Task: estimate the r²SCAN result for Ba3InRhO6 (#167) (at 600 K).
Answer: cutoff frequency for 50% of the phonon heat transport 60 cm⁻¹ and cutoff frequency for 90% of the phonon heat transport 174 cm⁻¹

Q: What does r²SCAN give for Mg3ZnO4 (Pm-3m) (at 600 K)?
A: The cutoff frequency for 50% of the phonon heat transport is 85 cm⁻¹ and the cutoff frequency for 90% of the phonon heat transport is 373 cm⁻¹.

Q: What does r²SCAN+U give for InAlCrF6 (#5) (at 300 K)?
A: The cutoff frequency for 50% of the phonon heat transport is 51 cm⁻¹ and the cutoff frequency for 90% of the phonon heat transport is 387 cm⁻¹.

Task: estimate the r²SCAN+rVV10 result for AgMn2GeTe4 (I-42m) (at 300 K).
Answer: cutoff frequency for 50% of the phonon heat transport 23 cm⁻¹ and cutoff frequency for 90% of the phonon heat transport 77 cm⁻¹